DFT results

With r2SCAN on HSE06 geometries, we obtain for Re replacing Al in sapphire (Al2O3) (charge -1, spin 1/2, about C1 symmetry, nucleus: Re with 6 O at 2.08 to 2.13 Å, part of the defect and with the most spin) (remark: transition-metal guests' couplings missed their lab check; the orbital term is left out, and may be large) an anisotropic ¹⁸⁷Re hyperfine constant b (A∥ = a + 2b) of -207 MHz.